Computed values

PET-OMat-S+D3(BJ) (machine-learned potential) run on Sb2Se2Te [R-3m], -1% uniaxial strain along [11-20] (remark: without LO-TO splitting) finished: maximum zone-center phonon frequency (no LO-TO splitting) = 180 cm-1
PET-OMAD-S (machine-learned potential) run on Mg3Pd2Cu [P4/mmm] (remark: without LO-TO splitting) finished: maximum zone-center phonon frequency (no LO-TO splitting) = 283 cm-1
DFT (r2SCAN) run on NiGeO3 [R3c], on the lattice of NiSnO3 (remark: without LO-TO splitting) finished: maximum zone-center phonon frequency (no LO-TO splitting) = 605 cm-1
HISS run on Pb2ZrTiO6 [Cm], -1.5% biaxial strain in the (010) plane (remark: without LO-TO splitting) finished: maximum zone-center phonon frequency (no LO-TO splitting) = 784 cm-1
HISS run on Ti2Ni3Al [P4/mmm] (remark: without LO-TO splitting) finished: maximum zone-center phonon frequency (no LO-TO splitting) = 313 cm-1
hybrid DFT (HSE06) run on BaHgAsH [P4/nmm], -0.5% biaxial strain in the (001) plane (remark: doubtful: it relaxed to a cell whose proportions differ from the given one's by over 8%; without LO-TO splitting) finished: maximum zone-center phonon frequency (no LO-TO splitting) = 770 cm-1
hybrid DFT (HSE06) run on Cs2NaCdF6 [Fm-3m], +1.2% biaxial strain in the (001) plane (remark: without LO-TO splitting) finished: maximum zone-center phonon frequency (no LO-TO splitting) = 452 cm-1
DFT-LDA run on YZrAl4 [F-43m] (remark: without LO-TO splitting) finished: maximum zone-center phonon frequency (no LO-TO splitting) = 444 cm-1
PET-OMat-S (machine-learned potential) run on HfRuNiSi2 [I-4m2] (remark: without LO-TO splitting) finished: maximum zone-center phonon frequency (no LO-TO splitting) = 515 cm-1
HSE12s run on W5Fe [P4/mmm] (remark: without LO-TO splitting) finished: maximum zone-center phonon frequency (no LO-TO splitting) = 279 cm-1
PET-OMat-S+D3(BJ) (machine-learned potential) run on MgBiSbF12 [P1], +1.5% biaxial strain in the (001) plane (remark: without LO-TO splitting) finished: maximum zone-center phonon frequency (no LO-TO splitting) = 670 cm-1
r2SCAN+D4 run on LiLa2AuO2Te2 [P-4m2] (remark: without LO-TO splitting) finished: maximum zone-center phonon frequency (no LO-TO splitting) = 411 cm-1
PET-OMAD-S (machine-learned potential) run on SrPdZnGa2 [I-4m2] (remark: without LO-TO splitting) finished: maximum zone-center phonon frequency (no LO-TO splitting) = 197 cm-1
DFT (PBEsol) run on Ba2Cu3S5 [Cmmm] (remark: without LO-TO splitting) finished: maximum zone-center phonon frequency (no LO-TO splitting) = 358 cm-1
hybrid DFT (HSE06) run on Cd4SSe2Te [P-4m2] (remark: without LO-TO splitting) finished: maximum zone-center phonon frequency (no LO-TO splitting) = 250 cm-1
DFT (PBEsol) run on GeTiO4 [Cmmm], on the lattice of GeSiO4 (remark: without LO-TO splitting) finished: maximum zone-center phonon frequency (no LO-TO splitting) = 1000 cm-1
MACE-MPA-0 (machine-learned potential) run on MgHgS2 [R-3m] (remark: without LO-TO splitting) finished: maximum zone-center phonon frequency (no LO-TO splitting) = 385 cm-1
DFT (PBEsol) run on HfGe3O8 [P2/m] (remark: without LO-TO splitting) finished: maximum zone-center phonon frequency (no LO-TO splitting) = 809 cm-1
DFT (r2SCAN) run on Ag2Sc2S3Se [C2], +2% biaxial strain in the (001) plane, other dimensions held (remark: without LO-TO splitting) finished: maximum zone-center phonon frequency (no LO-TO splitting) = 331 cm-1
PET-OMat-S (machine-learned potential) run on LaLuCo2Si2 [Imma], +2.4% uniaxial strain along [100], other dimensions held (remark: doubtful: it relaxed to a cell whose proportions differ from the given one's by over 8%; without LO-TO splitting) finished: maximum zone-center phonon frequency (no LO-TO splitting) = 351 cm-1
SevenNet-l3i5 (machine-learned potential) run on Fe3CoMn2 [P4/mmm] (remark: without LO-TO splitting) finished: maximum zone-center phonon frequency (no LO-TO splitting) = 398 cm-1
DFT (PBEsol) run on CdHgS2 [P3m1], -1.2% biaxial strain in the (0001) plane (remark: without LO-TO splitting) finished: maximum zone-center phonon frequency (no LO-TO splitting) = 297 cm-1
r2SCAN+rVV10 run on CaSnI4 [C2/m] (remark: without LO-TO splitting) finished: maximum zone-center phonon frequency (no LO-TO splitting) = 195 cm-1
Stillinger-Weber (force field) run on Hg4S3Se [Pmn2_1] (remark: without LO-TO splitting) finished: maximum zone-center phonon frequency (no LO-TO splitting) = 347 cm-1